RPBE on r2SCAN geometries gives the recoil ejection of HfCl from the surface of monoclinic HfO2(-111) after chlorination, with terminal and bridging Cl densities of 2.3 and 6.9 per nm² (kick along the outward surface normal applied to HfCl as a unit, 5 Hf-O and 1 Hf-Cl surface bonds, Hf 2.30 Å beneath the topmost atom, 1.31 nm² supercell, T = 0 K) (remark: not checked against measurements) an unrelaxed binding energy of HfCl (cost of removal as a neutral unit, all atoms fixed) of 16.70 eV.